compound, space group, system, functional, remark, result
beta-Ga2O3, C2/m, "In on Ga's site next to a vacancy of O, charge 0, on the O site with 3 Ga at 1.84 to 1.94 Å and the Ga site with 4 O at 1.84 to 1.87 Å", DFT (r2SCAN), "such values missed their lab check, which had only other elements", initial-state ΔBE(Ga 2p) vs. defect-free crystal (single atom at r = 2.1 Å from defect center) 0.18 eV; initial-state ΔBE(Ga 2p) vs. defect-free crystal (single atom at r = 2.6 Å from defect center) 0.56 eV; initial-state ΔBE(Ga 2p) vs. defect-free crystal (single atom at r = 3.3 Å from defect center) -0.16 eV
gallium(III) nitride (GaN), -, "interstitial W, charge +4", DFT (r2SCAN), "such values missed their lab check, which had only other elements", "initial-state ΔBE(Ga 2p) vs. defect-free crystal (single atom at r = 2.4 Å from defect center) 2.34 eV; average initial-state Ga 2p core-level shift (CLS, binding-energy scale) from pristine bulk for 2 atoms in the shell 2.6 Å from the defect center, lower in value of the shell's 2 environments 2.12 eV; initial-state chemical shift of the gallium 2p binding energy, referenced to the perfect lattice, for the atom with the higher value of 2 distinct kinds lying 2.6 Å from the centre of the defect 2.25 eV; initial-state ΔBE(Ga 2p) vs. defect-free crystal (single atom at r = 2.7 Å from defect center) 2.25 eV; initial-state ΔBE(Ga 2p) vs. defect-free crystal (single atom at r = 3.0 Å from defect center) 1.65 eV; mean initial-state Ga 2p binding energy shift of 2 atoms at 3.6 Å from the defect centre, relative to the pristine crystal 1.38 eV"
gallium(III) arsenide (GaAs), -, "Ga-site Hf, charge +1", DFT (r2SCAN), "such values missed their lab check, which had only other elements; one k-point can split like atoms by about 0.3 eV", "mean initial-state Ga 2p binding energy shift of 12 atoms at 4.1 Å from the defect centre, relative to the pristine crystal 0.29 eV"